DFT results

aluminum gallium sulfide (Al5GaS6) in #8 by PET-OMAD-S+D3(BJ) (machine-learned potential) => G_Hill 16.96 GPa, Young's modulus (Voigt–Reuss–Hill average) 43.51 GPa, frequency of the highest optical mode at Γ in the computed cell 490.4 cm-1, mixing energy relative to GaS and AlS in the C2/m structure 1.363 meV per atom, Voigt-Reuss-Hill Poisson ratio ν_VRH 0.283
Nb-Co compound Nb8Co in #139 by PET-OMat-S (machine-learned potential) => G_Hill 33.10 GPa, Young's modulus (Voigt–Reuss–Hill average) 93.49 GPa, elastic constant C11 256.0 GPa, elastic constant C12 132.9 GPa, elastic constant C13 144.0 GPa, elastic constant C33 247.7 GPa
ordered Ta0.5Nb2.5W in #139 by PET-MAD-S 1.6 (machine-learned potential) => G_Hill 41.47 GPa, Young's modulus (Voigt–Reuss–Hill average) 113.0 GPa, elastic constant C11 193.1 GPa, elastic constant C12 108.6 GPa, elastic constant C13 111.0 GPa, elastic constant C33 185.8 GPa
Sr-La-Ag-Zn compound Sr3LaAg2Zn2 in #8 by PET-MAD-S 1.6 (machine-learned potential) => G_Hill 15.16 GPa, Young's modulus (Voigt–Reuss–Hill average) 39.50 GPa, frequency of the highest optical mode at Γ in the computed cell 138.4 cm-1, mixing energy relative to Sr2AgZn and La2AgZn in the Amm2 structure 10.87 meV per atom, Voigt-Reuss-Hill Poisson ratio ν_VRH 0.303, v_L (polycrystal) 3.219 km s⁻¹
AlSiO3 in P-31m by MACE-MPA-0 (machine-learned potential) => G_Hill 65.53 GPa, Young's modulus (Voigt–Reuss–Hill average) 168.6 GPa, elastic constant C11 330.8 GPa, elastic constant C12 106.0 GPa, elastic constant C13 47.33 GPa, elastic constant C33 186.0 GPa
MoCl4 (molybdenum tetrachloride) in #12 by rVV10 => G_Hill 11.01 GPa, Young's modulus (Voigt–Reuss–Hill average) 28.65 GPa, Voigt-Reuss-Hill Poisson ratio ν_VRH 0.301
Zr-Zn-Al-Sn compound Zr4Zn6AlSn5 in #69 by SevenNet-l3i5 (machine-learned potential) => G_Hill 19.24 GPa, Young's modulus (Voigt–Reuss–Hill average) 53.29 GPa, frequency of the highest optical mode at Γ in the computed cell 228.2 cm-1, mixing energy relative to Zr2Zn3Al3 and Zr2Zn3Sn3 in the Pmmm structure -4.949 meV per atom, Voigt-Reuss-Hill Poisson ratio ν_VRH 0.385, v_L (polycrystal) 3.735 km s⁻¹
yttrium copper arsenide (Y2CuAs2) in #194 by DFT (PBEsol) => G_Hill 60.15 GPa, Young's modulus (Voigt–Reuss–Hill average) 149.5 GPa, elastic constant C11 186.4 GPa, elastic constant C12 67.83 GPa, elastic constant C13 62.41 GPa, elastic constant C33 128.3 GPa